{"formula": "Sr2IrPd3Sn4", "sg": "P-4m2", "xc": "r2SCAN meta-GGA", "formation energy from the elements [eV atom⁻¹]": -0.68}
{"formula": "orthorhombic C₅H₉LuN₂O₈", "sg": "C222₁", "xc": "r2SCAN+rVV10", "formation energy from the elements [eV atom⁻¹]": -1.08}
{"formula": "orthorhombic Mg₂Ir₂B (magnesium iridium boride)", "sg": "Immm", "xc": "r2SCAN meta-GGA", "formation energy from the elements [eV atom⁻¹]": -0.57}
{"formula": "Rb2BaSnSe4", "sg": "I-42m", "xc": "r2SCAN+rVV10", "formation energy from the elements [eV atom⁻¹]": -1.39}
{"formula": "tetragonal Y-Pt-Cu-Al compound Y₂Pt₄CuAl₃", "sg": "P4̄m2", "xc": "r2SCAN meta-GGA", "formation energy from the elements [eV atom⁻¹]": -1.08}
{"formula": "CaAtCl", "sg": "C2/m", "xc": "r2SCAN+rVV10", "formation energy from the elements [eV atom⁻¹]": -2.17}
{"formula": "hexagonal Y-Sc-Zr compound YSc₆Zr", "sg": "P6̄m2", "xc": "r2SCAN meta-GGA", "formation energy from the elements [eV atom⁻¹]": 0.04}
{"formula": "cubic Nb₃Co₃N (niobium cobalt nitride)", "sg": "Fd3̄m", "xc": "r2SCAN meta-GGA", "formation energy from the elements [eV atom⁻¹]": -0.47}
{"formula": "tetragonal NdRu₂Ge₂ (neodymium ruthenium germanide)", "sg": "I4/mmm", "xc": "r2SCAN meta-GGA", "formation energy from the elements [eV atom⁻¹]": -0.72}
{"formula": "orthorhombic RbSmCdSe₃ (rubidium samarium cadmium selenide)", "sg": "Cmcm", "xc": "r2SCAN+rVV10", "formation energy from the elements [eV atom⁻¹]": -1.58}
{"formula": "tetragonal TiNbB₄ (titanium niobium boride)", "sg": "I4̄m2", "xc": "r2SCAN meta-GGA", "formation energy from the elements [eV atom⁻¹]": -0.93}
{"formula": "La2HfZrP4", "sg": "P2/m", "xc": "r2SCAN meta-GGA", "formation energy from the elements [eV atom⁻¹]": -1.63}
{"formula": "hexagonal BaZn₃In₂O₇ (barium zinc indium oxide)", "sg": "P6₃mc", "xc": "r2SCAN meta-GGA", "formation energy from the elements [eV atom⁻¹]": -1.90}
{"formula": "ScPtGaGe", "sg": "C2/m", "xc": "r2SCAN meta-GGA", "formation energy from the elements [eV atom⁻¹]": -0.84}
{"formula": "2H-NbSe₂", "xc": "r2SCAN+rVV10", "formation energy from the elements [eV atom⁻¹]": -1.01}
{"formula": "hexagonal Dy-Zn-Tl compound DyZnTl", "sg": "P6₃/mmc", "xc": "r2SCAN meta-GGA", "formation energy from the elements [eV atom⁻¹]": -0.40}